{"formula": "rock-salt tantalum carbide", "case": "biaxially strained by -0.5% in the (001) plane", "xc": "r²SCAN", "resistivity–mean free path product in the basal plane [10⁻¹⁶ Ω m²]": 6.903, "product of resistivity and electron mean free path along the c direction [10⁻¹⁶ Ω m²]": 6.999, "strain energy Es [meV per atom]": 1.550, "half-trace of the in-plane stress tensor (compression negative) [GPa]": -4.540}
{"formula": "Cu", "sg": "Fm-3m", "case": "-2.4% biaxial strain in the (001) plane", "xc": "r²SCAN", "resistivity–mean free path product in the basal plane [10⁻¹⁶ Ω m²]": 6.567, "product of resistivity and electron mean free path along the c direction [10⁻¹⁶ Ω m²]": 6.372, "strain energy Es [meV per atom]": 6.773, "half-trace of the in-plane stress tensor (compression negative) [GPa]": -4.287}
{"formula": "TiTaCN", "sg": "P4/mmm, no. 123", "xc": "r²SCAN", "resistivity–mean free path product in the basal plane [10⁻¹⁶ Ω m²]": 7.094, "product of resistivity and electron mean free path along the c direction [10⁻¹⁶ Ω m²]": 6.880}
{"formula": "NiAs-type PtSb", "sg": "P63/mmc, no. 194", "xc": "PBEsol", "resistivity–mean free path product in the basal plane [10⁻¹⁶ Ω m²]": 10.05, "product of resistivity and electron mean free path along the c direction [10⁻¹⁶ Ω m²]": 11.42}
{"formula": "W", "sg": "Im-3m", "case": "+2% biaxial strain in the (111) plane, other dimensions held", "xc": "LDA", "resistivity–mean free path product in the basal plane [10⁻¹⁶ Ω m²]": 8.147, "product of resistivity and electron mean free path along the c direction [10⁻¹⁶ Ω m²]": 7.862, "strain energy Es [meV per atom]": 27.81, "half-trace of the in-plane stress tensor (compression negative) [GPa]": 13.97}
{"formula": "rock-salt titanium nitride", "case": "uniaxially strained by +1.2% along [001]", "xc": "PBE", "resistivity–mean free path product in the basal plane [10⁻¹⁶ Ω m²]": 6.023, "product of resistivity and electron mean free path along the c direction [10⁻¹⁶ Ω m²]": 6.115, "strain energy Es [meV per atom]": 2.252, "uniaxial stress σ (positive in tension) [GPa]": 6.249}
{"formula": "bct indium", "case": "biaxially strained by +1.5% in the (001) plane", "xc": "r²SCAN", "resistivity–mean free path product in the basal plane [10⁻¹⁶ Ω m²]": 6.756, "product of resistivity and electron mean free path along the c direction [10⁻¹⁶ Ω m²]": 7.714}
{"formula": "niobium", "sg": "Im-3m, no. 229", "case": "biaxially strained by -1.5% in the (001) plane", "xc": "PBEsol", "resistivity–mean free path product in the basal plane [10⁻¹⁶ Ω m²]": 3.749, "product of resistivity and electron mean free path along the c direction [10⁻¹⁶ Ω m²]": 3.870, "strain energy Es [meV per atom]": 5.588, "half-trace of the in-plane stress tensor (compression negative) [GPa]": -3.809}